First-principles data

Crystal & Case & Functional & Remark & Result \\
\hline
cyclo[CH(O)CH$_2$CH$_2$CHCHCH$_2$CH$_2$CH]* + O* → cyclo[CCH$_2$CH$_2$CH(O)CHCH$_2$CH$_2$CH]* + OH* on Rh(211) & - & harmonic transition-state theory on optB88-vdW//rev-vdW-DF2 & the same calculation in rev-vdW-DF2 missed its lab check on barriers & log10 of the site-normalized forward rate constant in s⁻¹ at unit coverages, 200 °C 1.5; log10 of the site-normalized forward rate constant in s⁻¹ at unit coverages, 300 °C 3.5; log10 of the site-normalized forward rate constant in s⁻¹ at unit coverages, 400 °C 4.9; common logarithm of the rate constant of the back reaction in s⁻¹ per site, at 300 °C and unit coverages 0.4 \\
amorphous gallium zinc oxide (Ga:Zn = 2:1 in atomic ratio) with interstitial hydrogen & charge -1, with H bonded to Zn at 1.66 Å, Ga at 1.69 Å, and 2.60 Å from the nearest O & r2SCAN & a learned potential made the glass; this method's wavenumbers just missed their lab check & highest harmonic vibrational frequency of H 1599 cm^-1; net Bader charge of H -0.43 e \\